First-principles data

Crystal & Space group & System & Method & Remark & Surface energy [J/m2] & experiment \\
\hline
LiCu3ZnSi2S7 (0 0 1) & Cc & - & r²SCAN & may be polar & 0.6 & - \\
LaCoAl & P4/nmm & (001) surface & r²SCAN & - & 0.4 & - \\
titanium dioxide-II (1 2 0) & Pbcn & - & r²SCAN & - & 1.2 & TiO2 (rutile, P42/mnm): mean surface energy = 2.2 J/m² (calorimetry) \\
Rb2ZnSe2 (0 1 0) & Ibam & - & r2SCAN+rVV10 & - & 0.2 & - \\